First-principles data

We ran PBEsol+DMFT on MoAu4 (No. 166) and found that its long-time d-shell moment in the paramagnet (maximum over sites) is 0.202 μB, its instantaneous d-shell moment (maximum over sites) is 1.833 μB and its mass enhancement m*/m is 1.109.
When In2Ga3As2Sb3 (No. 160) (under biaxial strain of +0.5% in the (10-10) plane) is calculated with r²SCAN, the lowest zone-center optical phonon frequency (negative if imaginary) is 30.65 cm^-1.
When MgZrN2 (No. 166) is calculated with r²SCAN, the volume per atom is 11.4 Å³/atom.
We ran GGA-PBEsol on LiICl2 (No. 166) (remark: doubtful: it relaxed to a cell whose proportions differ from the given one's by over 8%) and found that its effective mass of electrons is 1.57 m_e.